Simulation summary

LAK on r2SCAN geometries predicts that an O atom (bonded to 3 In and 1 Zn; 2.80 Å from the defect) at interstitial H (charge -1; as H on metal; nearest metals Zn at 1.6 Å, Zn at 1.7 Å, Zn at 2.9 Å, Zn at 3.1 Å and In at 3.3 Å) in low-density amorphous structure of InGaZnO4 at 5.53 grams per cubic centimetre (remark: such values missed their lab check; a learned potential made the glass; usually not the lowest form at this charge) has an electric quadrupole coupling constant C_Q of the O-17 nucleus of 1.83 MHz.